Computed values

Task: estimate the r²SCAN result for InZr3S6 (P-31m).
Answer: modulus of elasticity in shear 17 GPa and Young's modulus of elasticity 43 GPa

Task: estimate the r²SCAN result for HfKO$_4$Rb (P2$_1$/c).
Answer: modulus of elasticity in shear 18 GPa and Young's modulus of elasticity 47 GPa

Task: estimate the r²SCAN result for YHfRe3Os (P63mc).
Answer: modulus of elasticity in shear 69 GPa and Young's modulus of elasticity 189 GPa

Q: What does r2SCAN+U give for NbO$_{13}$SbTi$_4$ (P2/m)?
A: The modulus of elasticity in shear is 69 GPa and the Young's modulus of elasticity is 184 GPa.

Q: What does r²SCAN give for F$_6$NdPm (P321)?
A: The modulus of elasticity in shear is 54 GPa and the Young's modulus of elasticity is 141 GPa.

Task: estimate the r²SCAN result for BCTi$_2$ (C2/m).
Answer: modulus of elasticity in shear 169 GPa and Young's modulus of elasticity 399 GPa

Task: estimate the r²SCAN result for MnNi$_2$ (Immm).
Answer: modulus of elasticity in shear 82 GPa and Young's modulus of elasticity 211 GPa

Q: What does r2SCAN+rVV10 give for AgIn$_6$Li$_2$Se$_{12}$Tl$_3$ (C2/m)?
A: The modulus of elasticity in shear is 27 GPa and the Young's modulus of elasticity is 70 GPa.